r²SCAN run on an In dangling bond (backed by two P and one O) with added H near the interface of Al2O3 on In-terminated InP(001), 0.4 Å into the InP from interface 1, the upper cation-terminated (001) face of InP against Al2O3 (remark: one site in one model; a lower structure may be missing; not checked against measurements) finished: binding energy (positive if bound) relative to interstitial H 9.1 Å into the InP (Fermi level at the CBM of InP) = 1.88 eV